Meep, on r²SCAN predicts that La2InO (Cmcm, no. 63) has a wire-grid polarizer extinction ratio at 193 nm of 12.9 dB and a TM transmittance of the wire-grid polarizer at 193 nm of 25 %.
Meep, on r²SCAN+U with the gap of HSE06 predicts that Mg11V6O26 (P-1) has a wire-grid polarizer extinction ratio at 193 nm of 26.6 dB and a TM transmittance of the wire-grid polarizer at 193 nm of 32 %.
Meep, on r²SCAN+U with the gap of HSE06 gives BaGeTeO6 (P312) a wire-grid polarizer extinction ratio at 193 nm of 11.9 dB and a TM transmittance of the wire-grid polarizer at 193 nm of 51 %.
Meep, on r²SCAN gives MgIrIn2 (Cmcm, no. 63) a wire-grid polarizer extinction ratio at 193 nm of 14.1 dB and a TM transmittance of the wire-grid polarizer at 193 nm of 28 %.
Meep, on r²SCAN with the gap of HSE06 gives Ca2Hf7O16 (R-3, no. 148) a wire-grid polarizer extinction ratio at 193 nm of 2.8 dB and a TM transmittance of the wire-grid polarizer at 193 nm of 75 %.
Meep, on r²SCAN+rVV10 gives Ti2C (Fd-3m, no. 227) a wire-grid polarizer extinction ratio at 193 nm of 22.4 dB and a TM transmittance of the wire-grid polarizer at 193 nm of 32 %.
Meep, on r²SCAN gives Sc5O5N (C2/m, no. 12) a wire-grid polarizer extinction ratio at 193 nm of 24.6 dB and a TM transmittance of the wire-grid polarizer at 193 nm of 27 %.
Meep, on r²SCAN with the gap of HSE06 predicts that Ruddlesden–Popper Sr3Ti2O7 (I4/mmm, no. 139) has a wire-grid polarizer extinction ratio at 193 nm of 29.9 dB and a TM transmittance of the wire-grid polarizer at 193 nm of 30 %.
Meep, on r²SCAN with the gap of HSE06 gives brannerite-type CuV2O6 (C2/m, no. 12) a wire-grid polarizer extinction ratio at 193 nm of 33.8 dB and a TM transmittance of the wire-grid polarizer at 193 nm of 26 %.
Meep, on r²SCAN with the gap of HSE06 gives Al6Ge5 (R-3c, no. 167) (gap: HSE06, wavelength: 193, period: 100, width: 30, height: 300) a wire-grid polarizer extinction ratio at 193 nm of 22.0 dB and a TM transmittance of the wire-grid polarizer at 193 nm of 22 %.
Meep, on r²SCAN+rVV10 with the gap of HSE06 gives Ba3AlSb3 (Cmce, no. 64) a wire-grid polarizer extinction ratio at 193 nm of 12.9 dB and a TM transmittance of the wire-grid polarizer at 193 nm of 27 %.
Meep, on r²SCAN predicts that joséite-B (Bi4Te2S) (gap: HSE06, wavelength: 193, period: 100, width: 30, height: 150) has a wire-grid polarizer extinction ratio at 193 nm of 2.6 dB and a TM transmittance of the wire-grid polarizer at 193 nm of 15 %.
Meep, on r²SCAN predicts that Co5Ga6 (Immm, no. 71) (gap: HSE06, wavelength: 193, period: 100, width: 30, height: 150) has a wire-grid polarizer extinction ratio at 193 nm of 25.2 dB and a TM transmittance of the wire-grid polarizer at 193 nm of 35 %.
Meep, on r²SCAN+U with the gap of HSE06 predicts that CuCrO2 (P63/mmc) has a wire-grid polarizer extinction ratio at 193 nm of 31.8 dB and a TM transmittance of the wire-grid polarizer at 193 nm of 28 %.
Meep, on r²SCAN predicts that Nb6Co7 μ phase has a wire-grid polarizer extinction ratio at 193 nm of 15.9 dB and a TM transmittance of the wire-grid polarizer at 193 nm of 33 %.
Meep, on r²SCAN with the gap of HSE06 predicts that Al2GeS (Pna2_1, no. 33) has a wire-grid polarizer extinction ratio at 193 nm of 21.3 dB and a TM transmittance of the wire-grid polarizer at 193 nm of 30 %.